* monoclinic Tl₂Cu₂HfS₄ (C2/m), temperature: 300: r2SCAN largest principal value of the r2SCAN BTE lattice thermal conductivity tensor at room temperature 1.33 W/(m·K), smallest principal value of the lattice thermal conductivity tensor at room temperature from the Boltzmann transport equation with r²SCAN 0.44 W/(m·K), lattice thermal conductivity anisotropy ratio κ_max/κ_min at room temperature (BTE, r2SCAN) 3.03, isotopically pure average lattice thermal conductivity at room temperature (r2SCAN, BTE) 0.87 W/(m·K), average frequency-normalised phonon broadening at room temperature at the r2SCAN level 5.7 %, off-diagonal share of κ_lat at room temperature with the r2SCAN meta-GGA 20 %
* half-Heusler TiIrSb, temperature: 300: r2SCAN largest principal value of the r2SCAN BTE lattice thermal conductivity tensor at room temperature 22.64 W/(m·K), smallest principal value of the lattice thermal conductivity tensor at room temperature from the Boltzmann transport equation with r²SCAN 22.64 W/(m·K), lattice thermal conductivity anisotropy ratio κ_max/κ_min at room temperature (BTE, r2SCAN) 1.00, isotopically pure average lattice thermal conductivity at room temperature (r2SCAN, BTE) 22.99 W/(m·K), r2SCAN Boltzmann-equation mean phonon linewidth relative to frequency at room temperature 0.4 %, wave-like tunneling fraction of the lattice thermal conductivity at room temperature from the Boltzmann transport equation with r2SCAN 0.0 %
* orthorhombic Ba₂LaGaO₅ (Pbcm): r2SCAN largest principal value of the r2SCAN BTE lattice thermal conductivity tensor at room temperature 1.52 W/(m·K), κ-weighted median phonon MFP (r2SCAN, BTE, 300 K) 12.8 nm, isotopically pure average lattice thermal conductivity at room temperature (r2SCAN, BTE) 1.43 W/(m·K), Γ_4ph/Γ_total of heat-carrying phonons at room temperature (r2SCAN, BTE) 17 %
* trigonal HgGeTeO₆ (P312), temperature: 300: r2SCAN largest principal value of the r2SCAN BTE lattice thermal conductivity tensor at room temperature 7.71 W/(m·K), smallest principal value of the lattice thermal conductivity tensor at room temperature calculated with the r²SCAN functional 3.39 W/(m·K), κph anisotropy (most conductive over least conductive direction) at room temperature in r2SCAN 2.3, isotopically pure average lattice thermal conductivity at room temperature (r2SCAN, BTE) 6.37 W/(m·K), r2SCAN Boltzmann-equation mean phonon linewidth relative to frequency at room temperature 1.3 %, κ-weighted median phonon MFP (r2SCAN, BTE, 300 K) 13.9 nm
* orthorhombic Na₂SrHgSb₂ (Pmc2₁), temperature: 300: r2SCAN+rVV10 largest principal value of the r2SCAN BTE lattice thermal conductivity tensor at room temperature 0.56 W/(m·K), isotopically pure average lattice thermal conductivity at room temperature (r2SCAN, BTE) 0.46 W/(m·K), mean fractional phonon linewidth ⟨Γ/ω⟩ at room temperature from vdW-corrected r²SCAN 5.8 %, proportion of κ_lat due to interband phonon tunnelling at room temperature (r2SCAN with vdW interactions) 30 %, Γ_4ph/Γ_total of heat-carrying phonons at room temperature (r2SCAN, BTE) 15 %, κ-weighted median phonon MFP (r2SCAN, BTE, 300 K) 9.3 nm
* orthorhombic KBeB₃N₄ (Pmma), temperature: 300: r2SCAN largest principal value of the r2SCAN BTE lattice thermal conductivity tensor at room temperature 33.23 W/(m·K), isotopically pure average lattice thermal conductivity at room temperature (r2SCAN, BTE) 25.06 W/(m·K), Γ_4ph/Γ_total of heat-carrying phonons at room temperature (r2SCAN, BTE) 10 %, κ-weighted median phonon MFP (r2SCAN, BTE, 300 K) 20.4 nm
* orthorhombic CdTiO₃ (Pna2₁): r2SCAN largest principal value of the r2SCAN BTE lattice thermal conductivity tensor at room temperature 3.67 W/(m·K), κ-weighted median phonon MFP (r2SCAN, BTE, 300 K) 10.2 nm, isotopically pure average lattice thermal conductivity at room temperature (r2SCAN, BTE) 3.35 W/(m·K), Γ_4ph/Γ_total of heat-carrying phonons at room temperature (r2SCAN, BTE) 11 %
* trigonal Tb₆MgO₆Cl₈ (P3̄m1), temperature: 300: r2SCAN+rVV10 largest principal value of the r2SCAN BTE lattice thermal conductivity tensor at room temperature 15.64 W/(m·K), isotopically pure average lattice thermal conductivity at room temperature (r2SCAN, BTE) 10.74 W/(m·K), Γ_4ph/Γ_total of heat-carrying phonons at room temperature (r2SCAN, BTE) 5 %, κ-weighted median phonon MFP (r2SCAN, BTE, 300 K) 42.0 nm
* rhombohedral KSb(PO₄)₂ (R3̄), temperature: 300: r2SCAN largest principal value of the r2SCAN BTE lattice thermal conductivity tensor at room temperature 2.85 W/(m·K), isotopically pure average lattice thermal conductivity at room temperature (r2SCAN, BTE) 2.22 W/(m·K), Γ_4ph/Γ_total of heat-carrying phonons at room temperature (r2SCAN, BTE) 25 %, κ-weighted median phonon MFP (r2SCAN, BTE, 300 K) 10.5 nm
* cubic IrPS (P2₁3), temperature: 300: r2SCAN largest principal value of the r2SCAN BTE lattice thermal conductivity tensor at room temperature 51.77 W/(m·K), smallest principal value of the lattice thermal conductivity tensor at room temperature from the Boltzmann transport equation with r²SCAN 51.77 W/(m·K), lattice thermal conductivity anisotropy ratio κ_max/κ_min at room temperature (BTE, r2SCAN) 1.00, isotopically pure average lattice thermal conductivity at room temperature (r2SCAN, BTE) 52.86 W/(m·K), r2SCAN Boltzmann-equation mean phonon linewidth relative to frequency at room temperature 0.2 %, wave-like tunneling fraction of the lattice thermal conductivity at room temperature from the Boltzmann transport equation with r2SCAN 0.0 %
* half-Heusler TaFeSb (F-43m), temperature: 300: r2SCAN largest principal value of the r2SCAN BTE lattice thermal conductivity tensor at room temperature 30.74 W/(m·K), smallest principal value of the lattice thermal conductivity tensor at room temperature from the Boltzmann transport equation with r²SCAN 30.74 W/(m·K), lattice thermal conductivity anisotropy ratio κ_max/κ_min at room temperature (BTE, r2SCAN) 1.00, isotopically pure average lattice thermal conductivity at room temperature (r2SCAN, BTE) 31.01 W/(m·K), r2SCAN Boltzmann-equation mean phonon linewidth relative to frequency at room temperature 0.4 %, wave-like tunneling fraction of the lattice thermal conductivity at room temperature from the Boltzmann transport equation with r2SCAN 0.0 %
* cubic BiRhTe (P2₁3), temperature: 300, grain: 50: r2SCAN largest principal value of the r2SCAN BTE lattice thermal conductivity tensor at room temperature 9.68 W/(m·K), smallest principal value of the lattice thermal conductivity tensor at room temperature from the Boltzmann transport equation with r²SCAN 9.68 W/(m·K), lattice thermal conductivity anisotropy ratio κ_max/κ_min at room temperature (BTE, r2SCAN) 1.00, isotopically pure average lattice thermal conductivity at room temperature (r2SCAN, BTE) 9.81 W/(m·K), r2SCAN Boltzmann-equation mean phonon linewidth relative to frequency at room temperature 0.4 %, κ-weighted median phonon MFP (r2SCAN, BTE, 300 K) 121.6 nm